Computed values

- wurtzite ZnO in P63mc, N on O's site next to interstitial Zn, charge +2, spin 1/2, about C1 symmetry, nucleus: Zn with 4 O at 1.92 to 2.26 Å, 1 N at 2.11 Å and 5 Zn at 2.48 to 2.65 Å, part of the defect, 2.11 Å from the atom with the most spin: r²SCAN on HSE06 geometries (remark: the sign means little, as η is near 1) eQV_zz/h (⁶⁷Zn) 16.2 MHz
- monoclinic GaInO4Zn in P2/m, Zn–Al defect pair (Zn_Ga–Al_Ga), Ga and Zn ordered in rows, charge 0, spin 1/2, about Cs symmetry, nucleus: Zn with 4 O at 1.94 to 1.99 Å, part of the defect, 2.54 Å from the atom with the most spin: PBEsol on HSE06 geometries eQV_zz/h (⁶⁷Zn) 8.50 MHz, net spin within the atom's Voronoi cell 0.031 electrons
- c-Si, Zn–B defect pair (Zn_Si–B_Si), charge 0, spin 1/2, about Cs symmetry, nucleus: Zn with 3 Si at 2.34 to 2.42 Å, part of the defect, 2.42 Å from the atom with the most spin: DD-PBE0 on HSE06 geometries (remark: the ground state is unsure; probably depends on the cell's size) eQV_zz/h (⁶⁷Zn) 50.3 MHz, net spin within the atom's Voronoi cell 0.098 electrons